When Sr2Ta2O7 (space group C2/m) is calculated with r2SCAN, the incompressibility is 90 GPa.